Simulation summary

Q: What does r2SCAN give for monoclinic Mg$_3$PbTeSSe$_2$ (space group Cm)?
A: The formation energy from the elements is -1.1 eV atom⁻¹.

Q: What does r2SCAN+rVV10+SOC give for rhombohedral CsCaSCl (space group R3m)?
A: The formation energy from the elements is -2.3 eV atom⁻¹.